First-principles data

formula	symmetry	case	functional	remark	result	lab value
TeP2O6F2	P-3	(0001) biaxial strain, ε = -0.5%	r²SCAN+D4	-	theoretical band gap 4.36 eV	-
Na2MgZnAs2	P-4m2	-	LDA+SOC	-	electron effective mass 0.05 mₑ	-
LiInTe2	P-3m1	ε_[11-20] = -0.75%, uniaxial	r²SCAN+rVV10	-	E(ε) − E(0) 0.274 meV atom⁻¹; uniaxial tensile stress (negative in compression) -0.444 GPa	-
stannite Ag2ZnGeS4	-	-	rSCAN	-	theoretical E_g (direct) 0.994 eV	band gap 2.5 eV (tetragonal)
Cd2OS	P3m1	-	PBEsol+D3(BJ)	without LO-TO splitting	highest-frequency Γ mode without LO–TO splitting 429 cm⁻¹	-
BaCaO4	Cmmm	-	DFT-PBEsol	-	highest Γ-point phonon frequency of the simulation cell 937.9 cm⁻¹	-
Na2HgCl2Br2	C2	-	DFT-r2SCAN	-	Na-site bond length averaged over the 4 nearest neighbours 2.875 Å	-
Cu2Si2S3O3	Pmm2	-	PBEsol+DMFT	-	largest long-lived d-shell local moment in the paramagnetic state 0.025 μB; maximum equal-time d-shell moment 0.418 μB; quasiparticle mass renormalization 1.013	-
CaY3Pt4Zn2	C2	-	DFT-r2SCAN	without LO-TO splitting	highest-frequency Γ mode without LO–TO splitting 229 cm⁻¹	-
Ba2ScBiO6	R-3	(0001) biaxial strain, ε = -1%	DFT-HSE06	doubtful	theoretical E_g (direct) 3.819 eV; E(ε) − E(0) 2.671 meV atom⁻¹; mean biaxial stress (tension positive) -2.974 GPa	-
CaTiO3	R3c	-	evGW0@r²SCAN	-	theoretical band gap 5.04 eV	CaTiO3 (Pnma): band gap 3.6 eV (approximate)
ZrNiCuAl	P-3m1	-	HSEsol	-	near-Fermi-level density of states (DOS, window half-width ≈ 0.2 eV) 0.414 states/eV per atom	-
ScAgZnAl	F-43m	-	DFT-r2SCAN	-	lattice parameter along the a axis 6.466 Å; density 6.024 g/cm^3; mean nearest-neighbour distance 2.800 Å	-
ordered Ge0.25Si0.75	Cmcm	(001) biaxial strain, ε = -0.75%	HLE17	-	theoretical band gap 1.27 eV	-
Zr2Ni2GeSi	P4mm	-	WC	doubtful: it includes the strain energy of another functional's geometry	formation energy from the elements -0.86 eV/atom	-
FeCr2S4	C2/m	-	r²SCAN+rVV10	-	near-Fermi-level density of states (DOS, window half-width ≈ 0.2 eV) 0.578 states/eV per atom	-